Be$_2$LaGe$_2$ (I4/mmm) by r2SCAN meta-GGA → volumetric mass density 5.85 g/cm³, E$_{hull}$ (compound itself excluded from the hull) 53 meV/atom, crystal binding energy relative to isolated atoms 4.27 eV atom⁻¹, density of states at the Fermi energy 0.38 per eV per atom
Ni$_{12}$Ge$_4$BTe$_7$ (R3m) by r2SCAN meta-GGA → volumetric mass density 7.04 g/cm³, E$_{hull}$ (compound itself excluded from the hull) 115 meV/atom, crystal binding energy relative to isolated atoms 4.02 eV atom⁻¹, density of states at the Fermi energy 0.46 per eV per atom
Ga$_2$BeSiN$_4$ (Pc) by r2SCAN meta-GGA → volumetric mass density 4.95 g/cm³, E$_{hull}$ (compound itself excluded from the hull) 17 meV/atom, crystal binding energy relative to isolated atoms 5.17 eV atom⁻¹
Ti$_3$La$_2$O$_9$ (P-3c1) by r2SCAN meta-GGA → volumetric mass density 5.38 g/cm³, E$_{hull}$ (compound itself excluded from the hull) 44 meV/atom, crystal binding energy relative to isolated atoms 6.92 eV atom⁻¹
Ti$_7$N$_9$ (C2/m) by r2SCAN meta-GGA → volumetric mass density 4.58 g/cm³, E$_{hull}$ (compound itself excluded from the hull) 53 meV/atom, crystal binding energy relative to isolated atoms 6.43 eV atom⁻¹, density of states at the Fermi energy 0.14 per eV per atom
B2 PtSc by revTPSS → volumetric mass density 11.42 g/cm³, density of states at the Fermi energy 0.61 per eV per atom
Co2TeO6 (R-3) by r2SCAN+U+rVV10 → volumetric mass density 5.86 g/cm³, E$_{hull}$ (compound itself excluded from the hull) 85 meV/atom
Ta$_{36}$C$_{17}$ (P-3m1), spin-unpolarized by r2SCAN meta-GGA → volumetric mass density 15.01 g/cm³, crystal binding energy relative to isolated atoms 8.49 eV atom⁻¹, density of states at the Fermi energy 0.38 per eV per atom
OsScLaBaSiO$_3$ (P4/nmm) by r2SCAN meta-GGA → volumetric mass density 7.30 g/cm³, E$_{hull}$ (compound itself excluded from the hull) -2 meV/atom, crystal binding energy relative to isolated atoms 6.51 eV atom⁻¹, density of states at the Fermi energy 0.13 per eV per atom
CuY$_2$LiSe$_4$ (P2$_1$/c) by r2SCAN meta-GGA → volumetric mass density 4.86 g/cm³, E$_{hull}$ (compound itself excluded from the hull) 34 meV/atom, crystal binding energy relative to isolated atoms 4.64 eV atom⁻¹
Zr$_2$LaN$_3$ (P6$_3$/mmc) by r2SCAN meta-GGA → volumetric mass density 7.34 g/cm³, E$_{hull}$ (compound itself excluded from the hull) 20 meV/atom, crystal binding energy relative to isolated atoms 6.76 eV atom⁻¹, density of states at the Fermi energy 0.25 per eV per atom
GeS (P2$_1$3) by r2SCAN+rVV10 → volumetric mass density 3.88 g/cm³, E$_{hull}$ (compound itself excluded from the hull) 66 meV/atom, crystal binding energy relative to isolated atoms 3.80 eV atom⁻¹; vs experiment: GeS (Pnma): cohesive energy = 715 kJ/mol (heats of formation); GeS (amorphous): density = 3.31 g/cm³